When a neutral Nb vacancy (next to 3 C and 3 N) in Nb4CN3 (space group Cm, no. 8) (24-atom cell) is calculated with RPBE, the N(E) within ~0.4 eV of EF is 0.340 states/eV per atom.
When ordered Ga0.8Al0.2Bi (space group Cm, no. 8) is calculated with DFT-r2SCAN, the N(E) within ~0.4 eV of EF is 0.062 states/eV per atom.
We ran DFT-PBEsol on ordered InTe0.5Se0.5 (space group P4/mmm, no. 123) and found that its N(E) within ~0.4 eV of EF is 0.439 states/eV per atom.
When YNbSe4 (space group P2/m) is calculated with optB88-vdW, the N(E) within ~0.4 eV of EF is 0.247 states/eV per atom.
We ran DFT-r2SCAN on C substituting for B in ScRh3B (space group Pm-3m) (25% C) and found that its N(E) within ~0.4 eV of EF is 0.485 states/eV per atom.
When IrAl2 (space group P4/mmm, no. 123) is calculated with vdW-DF-cx, the N(E) within ~0.4 eV of EF is 0.328 states/eV per atom.
We ran rev-vdW-DF2 on Ta4NbVN6 (space group P-6) and found that its N(E) within ~0.4 eV of EF is 0.207 states/eV per atom.
We ran DFT-PBEsol on Sb substituting for Sn (site 1 of 2) in Sn (space group P63/mmc) (3.12% Sb) and found that its N(E) within ~0.4 eV of EF is 0.157 states/eV per atom.